We ran HSE06 on BaBe2ZnB2O6F2 in P-3 (at 4 GPa) and found that its CBM effective mass is 0.59 m0.